We ran r2SCAN+rVV10 on the reaction Si-N + HBr → Si-Br + H-N of one molecule with one Si-N bond in hydrogenated amorphous silicon carbonitride (SiCN:H) with 39% H (modelled as Si36N22C28H54) (at one 1.76 Å bond picked for a low transition state, with the attacked Si bonded to 1 H, 1 N and 2 C, and the leaving N to 3 Si at angles of 112° and 128° to the bond, in the product) (remark: the glass is a bond-switching model) and found that its Si–N distance for the scissile bond (attacked to departing atom) is 2.75 Å, its distance of the molecule's bromine atom from the attacked silicon atom is 2.31 Å, its distance between the attacking molecule's bromine and the transferring hydrogen is 2.33 Å and its distance between the leaving N and the transferred H is 1.02 Å.

We ran r2SCAN+rVV10 on the reaction Si-N + HCl → Si-Cl + H-N of one molecule with one Si-N bond in amorphous-phase Si3N4 (at one 1.65 Å bond picked as typical, with the attacked Si bonded to 4 N, and the leaving N to 2 Si at an angle of 129° to the bond, in the product) (remark: a learned potential made the glass; other bonds change too; the molecule splits at another bond first; the attacked bond doesn't fully break) and found that its Si–N distance for the scissile bond (attacked to departing atom) is 1.72 Å, its distance of the molecule's chlorine atom from the attacked silicon atom is 2.23 Å, its distance between the attacking molecule's chlorine and the transferring hydrogen is 2.37 Å and its distance between the leaving N and the transferred H is 1.01 Å.